Relaxed structures from a DFT study of an ordered monolayer of the phosphonic acid C11H25O4P (R-PO(OH)2 → RPO3H* + H*, R = 11-hydroxyundecyl, H* on a surface anion) on bare rutile SnO2(110)

They can include metastable forms, forms that only their symmetry keeps from distorting, and reference structures, such as a clean host or a free molecule. Many lattices were held, and may come from another functional. Learned potentials proposed many of the starting structures, and made any amorphous part.

A slab (11 C, 25 H, 36 O, 1 P and 16 Sn atoms), relaxed in rev-vdW-DF2 with the first 24 atoms held:
89
Lattice="5.2423 3.6658 0 -3.8451 5.4987 0 0 0 48" pbc="T T F"
O 0.697 4.582 1
O 3.318 6.415 1
Sn -0.614 3.666 2.164
Sn 2.007 5.498 2.164
O 0.594 1.937 2.285
O 3.216 3.77 2.285
O -1.823 5.394 2.286
O 0.799 7.226 2.286
Sn 2.619 1.833 2.57
Sn 5.24 3.666 2.57
O 0.697 4.582 3.616
O 3.318 6.415 3.616
O 2.619 1.833 4.556
O 5.24 3.666 4.556
Sn 0.696 4.582 5.634
Sn 3.317 6.415 5.634
O 0.139 2.589 5.745
O 2.76 4.421 5.745
O -1.367 4.743 5.744
O 1.254 6.576 5.744
Sn 1.308 0.917 5.898
Sn 3.93 2.749 5.898
O 2.619 1.833 7.166
O 5.24 3.666 7.166
O 0.708 4.589 7.782
O 3.306 6.407 7.782
Sn -0.614 3.665 9.09
Sn 2.008 5.498 9.141
Sn 2.613 1.828 9.241
O 0.562 1.981 9.165
O 3.188 3.811 9.221
O -1.79 5.348 9.163
Sn -3.84 5.501 9.242
O 0.827 7.185 9.219
O -1.903 2.77 10.464
O 0.672 4.566 10.464
O -3.795 5.52 11.302
O -1.269 7.295 11.299
O 2.771 4.413 12.402
O 1.251 6.574 12.45
Sn 3.926 2.75 12.525
Sn 0.718 4.562 12.557
Sn 3.324 6.395 12.559
O 0.144 2.576 12.667
O -1.345 4.715 12.686
Sn -2.52 6.392 12.687
O 2.636 1.902 13.954
O 5.164 3.672 13.958
O 0.976 4.712 14.609
O 3.082 6.243 14.617
H -0.575 7.071 14.697
H 1.415 8.475 14.698
P 1.731 5.884 15.328
O 0.826 7.122 15.456
H 3.313 3.622 16.279
H -0.274 1.824 16.544
C 2.109 5.302 16.986
H -3.199 5.055 17.071
C 3.25 4.291 17.152
H 1.149 4.881 17.332
C -0.633 1.273 17.435
H 2.292 6.207 17.592
H -1.627 6.919 17.68
C -3.442 5.746 17.898
H 3 3.64 18.009
H -0.764 2.029 18.235
H -0.867 4.632 18.237
C -2.16 6.35 18.467
H 1.332 8.779 18.68
C -1.224 5.293 19.052
H 0.521 6.562 19.135
H 1.426 1.582 19.258
H 1.143 4.08 19.513
H -1.792 4.636 19.74
C -0.028 5.874 19.807
H 2.711 5.985 20.072
C 0.926 4.799 20.328
H 3.363 3.56 20.384
H -0.395 6.487 20.652
H -0.258 1.791 20.808
C 2.252 5.35 20.856
H 0.425 4.213 21.121
H -3.474 5.004 21.137
C 3.242 4.249 21.244
C -0.629 1.131 21.62
H 2.065 6.013 21.722
O -3.514 5.602 21.907
H 2.844 3.644 22.078
H -0.688 1.74 22.536

A slab (11 C, 25 H, 36 O, 1 P and 16 Sn atoms), relaxed in rev-vdW-DF2 with the first 24 atoms held:
89
Lattice="5.2423 3.6658 0 -3.8451 5.4987 0 0 0 48" pbc="T T F"
O 0.697 4.582 1
O 3.318 6.415 1
Sn -0.614 3.666 2.164
Sn 2.007 5.498 2.164
O 0.594 1.937 2.285
O 3.216 3.77 2.285
O -1.823 5.394 2.286
O 0.799 7.226 2.286
Sn 2.619 1.833 2.57
Sn 5.24 3.666 2.57
O 0.697 4.582 3.616
O 3.318 6.415 3.616
O 2.619 1.833 4.556
O 5.24 3.666 4.556
Sn 0.696 4.582 5.634
Sn 3.317 6.415 5.634
O 0.139 2.589 5.745
O 2.76 4.421 5.745
O -1.367 4.743 5.744
O 1.254 6.576 5.744
Sn 1.308 0.917 5.898
Sn 3.93 2.749 5.898
O 2.619 1.833 7.166
O 5.24 3.666 7.166
O -1.912 2.754 7.781
O 0.688 4.569 7.781
Sn -0.614 3.663 9.14
Sn 2.008 5.496 9.089
Sn 2.626 1.836 9.244
O 0.566 1.975 9.225
O 3.187 3.814 9.171
O -1.791 5.352 9.214
O 0.829 7.178 9.157
Sn 1.393 9.155 9.241
O 0.723 4.595 10.461
O 3.288 6.405 10.463
O -1.176 7.358 11.306
O 1.364 9.106 11.298
O 0.136 2.568 12.425
O -1.359 4.75 12.42
Sn -2.533 6.401 12.523
Sn -1.932 2.77 12.559
Sn 0.693 4.573 12.552
Sn 3.925 2.762 12.691
O 2.756 4.442 12.658
O 1.246 6.567 12.688
O -3.769 5.491 13.956
O -1.258 7.269 13.957
O -1.702 2.962 14.611
O 0.517 4.328 14.595
H -0.015 0.686 14.719
H 1.999 2.109 14.706
P -0.346 3.251 15.344
O 0.462 1.957 15.534
H -1.438 5.866 16.092
H 0.249 5.875 16.6
C -0.764 3.999 16.943
C -0.76 5.532 16.892
H 2.32 2.604 17.23
H -1.755 3.605 17.229
H -0.034 3.619 17.679
H 0.086 7.947 17.948
C 2.859 2.226 18.119
C -1.175 6.207 18.198
H 1.991 4.866 18.336
H -2.235 5.975 18.415
H 3.624 4.732 18.994
H -0.585 5.8 19.043
C 2.562 4.508 19.217
C 2.383 2.994 19.351
H 1.754 7.154 19.429
H 1.315 2.764 19.539
H -1.853 3.339 20.1
H 2.937 2.638 20.244
C 2.323 6.799 20.311
H -0.015 0.234 20.451
C 2.13 5.29 20.458
H 1.065 5.073 20.678
H -2.201 5.709 21.076
H 2.707 4.939 21.334
C -3.247 5.442 21.324
C 1.896 7.597 21.544
H 0.853 7.334 21.807
H 0.936 2.484 21.949
O 0.055 2.174 22.233
H 2.523 7.296 22.404
C 0.143 0.766 22.522
H 4.365 4.139 22.824
H 0.806 0.588 23.391
